- dissociative (e,2e) reaction of gas-phase AlCl2(OCH2CF3) leading to neutral AlCl(OCH2CF3) and the Cl⁺ ion: r2SCAN-D4//ωB97X-D3(BJ) (remark: not checked against measurements) thermochemical threshold energy at 0 K 18.08 eV
- the gas-phase oxidative addition RuCl2(CO)2 + NH3 → RuH(NH2)Cl2(CO)2: transition-state theory with Eckart tunneling on ωB97M-V//ωB97X-D3(BJ) (remark: this method missed its lab check on rates; may be far slower at low pressure; the pair may be trapped as a complex) log10 of the rate constant in cm³ molecule⁻¹ s⁻¹ (100 °C, high-pressure limit) -25.3, log10 of the rate constant in cm³ molecule⁻¹ s⁻¹ (200 °C, high-pressure limit) -22.8, log10 of the rate constant in cm³ molecule⁻¹ s⁻¹ (300 °C, high-pressure limit) -21.2, log10 of the rate constant in cm³ molecule⁻¹ s⁻¹ (400 °C, high-pressure limit) -20.0
- Zn at the (11-21)[1-100] symmetric tilt grain boundary in hcp Ru, substituting for Ru 1.9 Å from the boundary plane, one solute atom per 0.84 nm²: DFT (r2SCAN) (remark: this method missed its lab check) segregation energy from a substitutional site in bulk Ru (negative if bound) -0.37 eV
- a-InGaZnO<sub>4</sub> model prepared by cooling at 270 K/ps, O atom (bonded to 3 Ga; 2.71 Å from the defect) at an O vacancy (charge +2; the missing O was bonded to 1 Ga and 2 Zn; nearest metals Zn at 2.2 Å, Zn at 2.4 Å, Ga at 2.5 Å, Ga at 2.7 Å and Ga at 2.7 Å): DFT (r2SCAN) (remark: not checked against measurements; a learned potential made the glass; includes a lasting rearrangement of the glass; without the cell's charged background, about 0.2 eV higher per unit of positive charge; with the core hole its sign may differ) initial-state O 1s binding-energy shift (relative to its element's mean in the defect-free film) -0.30 eV, initial-state O 1s binding-energy shift (relative to the same atom without the defect) 0.24 eV
- amorphous Al<sub>2</sub>O<sub>3</sub> with 7.2 OH groups/nm², intact adsorbed TiF4, surface coverage 0.90 nm⁻²: r2SCAN on r2SCAN+rVV10 geometries (remark: one small patch, and a learned potential made the glass; the surface is metastable, as it has a lower form; partly dissociated, with a bond stretched by over 18%; a bond of the surface opens) shift of the vacuum level by the adsorbate (relative to the adsorbate-free surface) 0.92 eV
- amorphous SiO<sub>2</sub> network, one H2O molecule, at the migration bottleneck of one glass model, inside a ring with 8 Si and 8 O members, centred 2.16 Å from the nearest atom before gas insertion, tightest contact 2.00 Å from guest H to host O: r2SCAN+rVV10 (remark: a learned potential made the glass) length of the hop over the barrier 4.4 Å, largest net move of an atom of the glass in the hop over the barrier 0.3 Å, barrier of that single hop from its shallower side (at coarser settings) 0.41 eV, barrier of that single hop from its deeper side (at coarser settings) 0.63 eV
- non-crystalline In-Zn oxide of metal composition In:Zn = 5:1, In atom (bonded to 5 O and 1 H; to 5 O without the defect; 2.02 Å from the defect) at interstitial H (charge -1; as H on metal; nearest metals In at 2.0 Å, In at 2.0 Å, In at 2.7 Å, In at 3.1 Å and In at 3.2 Å): DFT (r2SCAN) (remark: not checked against measurements; a learned potential made the glass; usually not the lowest form at this charge; includes a lasting rearrangement of the glass; without the cell's charged background, about 0.2 eV higher per unit of positive charge; with the core hole its sign may differ) initial-state In 1s binding-energy shift (relative to its element's mean in the defect-free film) 0.11 eV, initial-state In 1s binding-energy shift (relative to the same atom without the defect) 0.35 eV
- gaseous AsOI2⁺, rearranged, cation of: diiodooxoarsenic: ωB97M-V//ωB97X-D3(BJ) ground-state spin multiplicity 1
- dissociative (e,2e) reaction of gas-phase RuF3Cl leading to neutral RuF2Cl and the F⁺ ion: ωB97M-V//ωB97X-D3(BJ) (remark: not checked against measurements; a ground state's spin is unsure) thermochemical threshold energy at 0 K 20.40 eV
- otherwise clean Si<sub>0.25</sub>Ge<sub>0.75</sub>(001)-2×1 with its in-plane lattice constant fixed to that of Si (strain −3.0%), reaction Cl* + H* → HCl(g) (recombinative desorption) at neighbouring atoms of two dimers in one row (Si-Cl and Si-H), 2.36 nm² surface cell: RPBE//r2SCAN+rVV10 (remark: not checked against measurements; a state with two lone dangling bonds may have a lower, spin-polarized form; one random arrangement of the alloy) reaction energy (to the separated products) 2.00 eV, reaction energy (to the adsorbed products, before desorption) 2.03 eV, desorption energy of the gaseous product -0.03 eV
- the gas-phase dissociation Mo(NtBu)Me2⁺ → Mo(NtBu)Me⁺ + CH3: ωB97M-V//ωB97X-D3(BJ) (remark: not checked against measurements) dissociation energy at 0 K 2.65 eV
- amorphous Si<sub>3</sub>N<sub>4</sub>, surface groups: 4.3 NH<sub>2</sub>/nm² + 4.3 NH/nm², reaction N-H* + MoO2Cl2 → N-MoO2Cl* + HCl at a full inhibitor layer of phenol (bound by phenol → C6H5O* + H*; 1.7 per nm²), lateral cell area 1.16 nm², under 10 Pa of gas: transition-state theory on optB88-vdW//r2SCAN+rVV10 (remark: not checked against measurements; its edge-sharing tetrahedra may be unusually reactive; one patch of a glass that a learned potential made; the slab has a lower form; with estimated vibrations) Arrhenius activation energy of the reaction from the adsorbed state (400 °C) 1.25 eV, log10 of the rate constant of the reaction from the adsorbed state in s⁻¹ (400 °C) 3.9, log10 of the reverse rate constant in s⁻¹ (400 °C) 10.2, Arrhenius activation energy of desorption of the gaseous product (400 °C) 0.50 eV, log10 of the rate constant of desorption of the gaseous product in s⁻¹ (400 °C) 11.5, log10 of the reaction probability per collision (400 °C) -3.0
- non-crystalline Ga-Zn oxide of metal composition Ga:Zn = 2:1, O atom (neighbours Ga at 1.90 Å (which has 4 O), Ga at 1.91 Å (3 O), Ga at 1.94 Å (4 O); 2.68 Å from the defect) at an O vacancy holding one H (charge 0; as H on metal; the missing O was bonded to 2 Ga and 1 Zn; nearest metals Zn at 1.9 Å, Ga at 2.0 Å, Ga at 2.5 Å, Ga at 2.7 Å and Ga at 3.2 Å): DFT (r2SCAN) (remark: not checked against measurements; a learned potential made the glass; this form is never the stable one in HSE06) isotropic ¹⁷O hyperfine coupling -72.0 MHz, principal ¹⁷O hyperfine value (smallest in size) -58.0 MHz, principal ¹⁷O hyperfine value (middle in size) -58.0 MHz, principal ¹⁷O hyperfine value (largest in size) -101 MHz
- aqueous [Ta(C<sub>6</sub>H<sub>4</sub>O<sub>2</sub>)(OH)<sub>3</sub>(H<sub>2</sub>O)] complex, distorted octahedral, singlet, ligand bound by 2 phenolic O; ligand, in any protonation state: catecholate: B3LYP-D4/C-PCM with no outer waters highest harmonic wavenumber 3829 cm-1
- Si(100)-(2×1), with one OH and one H on each dimer, and every OH on the same side of the row, reaction O-H* + MgCp2 → O-Mg(C5H5)* + CpH (first ligand exchange), 1.18 nm² cell: HSE06-D3(BJ)//r2SCAN+rVV10 with a ωB97M-V cluster correction (remark: not checked against measurements) reaction energy (from the separated reactants to the separated products) -0.93 eV, reaction energy (from the separated reactants to the adsorbed products, before desorption) -1.06 eV, desorption energy of the gaseous product 0.12 eV
- vacancy-compensated Ca-doped Pca2₁ ZrO<sub>2</sub>, Ca on 3.12% of cation sites and vacancies on 1.56% of O sites, Zr<sub>31</sub>CaO<sub>63</sub> SQS (one configuration), (111) film strained biaxially by +3%, collective polarization reversal with role reversal of polar and spacer layers: DFT (r2SCAN) (remark: the same calculation in r2SCAN+rVV10 missed its lab check; real films switch at far lower fields) intrinsic coercive field from the path's steepest slope (forward) 5.3 MV/cm, intrinsic coercive field from the path's steepest slope (backward) 4.6 MV/cm
- monoclinic HfO<sub>2</sub> [P2<sub>1</sub>/c], Os<sub>Hf</sub>, spin state with total moment 1 μB for defect charge -3 and 0 μB for defect charge -4, metastable form of the defect at charge -3: hybrid DFT (HSE06) (remark: one charge is never the lowest (negative U); such values missed their lab check) relaxation energy (charge -3, from the geometry of charge -4) 0.94 eV, Huang Rhys factor (charge -3, from the geometry of charge -4) 24, effective phonon energy (charge -3, along the -3/-4 configuration coordinate) 32 meV, relaxation energy (charge -4, from the geometry of charge -3) 0.94 eV, Huang Rhys factor (charge -4, from the geometry of charge -3) 23, effective phonon energy (charge -4, along the -3/-4 configuration coordinate) 33 meV
- otherwise clean Si(001)-2×1, reaction H* + H* → H2(g) (recombinative desorption) at neighbouring atoms of two dimers in one row (Ge-H and Ge-H), 2.36 nm² cell: r2SCAN+rVV10 (remark: not checked against measurements; a state with two lone dangling bonds may have a lower, spin-polarized form) reaction energy (to the separated products) 1.22 eV, reaction energy (to the adsorbed products, before desorption) 1.15 eV, desorption energy of the gaseous product 0.07 eV
- gaseous Nb(NEt2)3, name: tris(diethylamido)niobium: ωB97M-V//ωB97X-D3(BJ) (remark: the singlet is spin-contaminated, so the true gap may differ much) electronic energy of the singlet relative to the triplet 0.22 eV
- aqueous cleavage of the Ga-O bond of [Ga(OH)3-OSi(OH)3]⁻ (a cluster model of a silicate of Ga) by acid hydrolysis with H3O⁺, explicit solvation by 3 extra waters, 1 molar etchant, hydrolytic mechanism: r2SCAN-D4/SMD//B3LYP-D4 (remark: this method missed its lab check; includes the metal's uptake of water; the metal may hold too few waters; forms with a further bridge, which can be much lower, were left out) Gibbs energy of the reactant complex relative to the separated reactants (25 °C) -31.1 kJ/mol, Gibbs energy of the transition state relative to the separated reactants (Ga-O breaks, 25 °C) 2.1 kJ/mol, Gibbs energy of the product complex relative to the separated reactants (25 °C) -14.8 kJ/mol
- reaction Rh(acac)(cod)* + O* → Rh(acac)* + cyclo[CH(O)CH2CH2CHCHCH2CH2CH]* on Rh(111), acac: acetylacetonate, cod: 1,5-cyclooctadiene: harmonic transition-state theory on optB88-vdW//rev-vdW-DF2 (remark: the same calculation in rev-vdW-DF2 missed its lab check on barriers; the path may rise further; only an estimate, as no saddle converged) log10 of the forward rate constant in s⁻¹ (200 °C, per site at unit coverages) -12.5, log10 of the forward rate constant in s⁻¹ (300 °C, per site at unit coverages) -7.9, log10 of the forward rate constant in s⁻¹ (400 °C, per site at unit coverages) -4.7, log10 of the backward rate constant in s⁻¹ (300 °C, per site at unit coverages) 2.7
- the second intermediate in the aqueous cleavage of the Si-O bond of Si(OSi(OH)3)2(OH)-OSi(OH)3 (a cluster model of SiO2) by OH⁻, 3 further explicit waters, etchant at 1 mol/L, associative path; at this point: adduct: B3LYP-D4/C-PCM Si-O distance (bond to the leaving group) 1.690 Å
- P21/c phase of Hf<sub>0.5</sub>Zr<sub>0.5</sub>O<sub>2</sub>, in-plane lattice fixed to the polar phase's (001) plane at 0% biaxial strain, most stable orientation of this phase, one Hf<sub>16</sub>Zr<sub>16</sub>O<sub>64</sub> special quasirandom structure: DFT (LDA) (remark: not checked against measurements) mean static permittivity (at fixed strain) 18.4, static permittivity normal to the film (at fixed strain, with its long axis along the film's normal and its twofold axis in the film's plane) 15.2, mean optical permittivity 5.17, lowest principal static permittivity (at fixed strain) 15.0, middle principal static permittivity (at fixed strain) 19.5, highest principal static permittivity (at fixed strain) 20.8
- unsupported (-201) thin film of β-phase (C2/m) Ga<sub>2</sub>O<sub>3</sub> with a thickness of 6 cation layers, 2×1 slab with NH<sub>3</sub> adsorbed on both sides, 1 per 45 Å² on each, indexed to a 12.2 × 3.0 × 5.8 Å cell: r2SCAN+rVV10 (remark: not checked against measurements) surface stress along the cell's 6.08 Å edge (positive if tensile) 2.08 N/m, surface stress perpendicular to the cell's 6.08 Å edge (positive if tensile) -1.44 N/m, magnitude of the shear surface stress along the cell's 6.08 Å edge 0.02 N/m